First-principles data

crystal, symmetry, case, method, remark, isotropic hyperfine splitting constant of ²⁰⁷Pb [MHz], anisotropic ²⁰⁷Pb hyperfine constant b (A∥ = a + 2b) [MHz]
monoclinic ZrO2, P21/c, "Pb on Zr's site, charge +1, spin 1/2, about C1 symmetry, nucleus: Pb with 7 O at 2.09 to 2.49 Å, part of the defect, 2.49 Å from the atom with the most spin", PBEsol on HSE06 geometries, the isotropic part lacks core polarization, -226, 2.12